Relaxed structures from a DFT study of a free-standing (101) film of 5 cation layers cut from tetragonal (P42/nmc) HfO2; indexed on a 3.6 × 3.6 × 5.2 Å cell, with 1 × (O added as a peroxide) on each face per 45 Å² cell

They can include metastable forms, forms that only their symmetry keeps from distorting, and reference structures, such as a clean host or a free molecule. Many lattices were held, and may come from another functional. Learned potentials proposed many of the starting structures, and made any amorphous part.

A film (20 Hf and 42 O atoms), relaxed in r2SCAN+rVV10:
62
Lattice="7.1306 0 0 3.5653 6.2695 0 0 0 28.8" pbc="T T F"
O 2.737 0.81 6.978
O 3.936 0.144 7.521
O 7.059 0.294 7.897
O 5.278 3.668 7.946
O 8.942 3.676 7.971
Hf 3.547 4.626 8.531
Hf 1.709 1.498 8.602
Hf 5.363 1.428 8.691
Hf 7.113 4.549 8.663
O 7.091 2.458 9.208
O 3.548 2.168 9.301
O 5.542 5.841 9.404
O 8.768 5.794 9.492
O 3.587 4.458 10.55
O 7.125 4.417 10.741
O 1.707 1.639 10.9
O 5.398 1.621 10.89
Hf 3.557 2.531 11.468
Hf 7.117 2.533 11.521
Hf 5.353 5.657 11.469
Hf 8.898 5.657 11.539
O 3.543 0.313 12.073
O 7.141 0.2 12.162
O 5.26 3.77 12.334
O 8.993 3.741 12.354
O 3.62 2.351 13.59
O 7.066 2.382 13.551
O 8.875 5.891 13.793
O 5.375 5.814 13.851
Hf 3.547 0.478 14.42
Hf 7.139 0.455 14.413
Hf 5.337 3.605 14.434
Hf 8.918 3.592 14.42
O 3.513 4.51 15.009
O 7.177 4.451 15.064
O 1.74 1.713 15.204
O 5.384 1.661 15.301
O 3.432 0.328 16.497
O 7.262 0.305 16.524
O 5.325 3.865 16.645
O 8.931 3.691 16.795
Hf 1.78 1.501 17.333
Hf 5.35 1.524 17.322
Hf 3.549 4.661 17.372
Hf 7.14 4.655 17.353
O 3.662 2.448 17.979
O 7.035 2.471 17.955
O 8.895 5.904 18.046
O 5.369 5.77 18.301
O 1.776 1.806 19.4
O 3.322 4.514 19.447
O 7.383 4.503 19.453
O 5.358 1.601 19.634
Hf 3.572 2.561 20.155
Hf 7.13 2.567 20.158
Hf 8.913 5.827 20.218
Hf 5.349 5.699 20.316
O 3.46 0.477 20.865
O 7.241 0.471 20.872
O 5.344 3.746 20.93
O 8.919 3.172 21.355
O 8.919 4.565 21.822
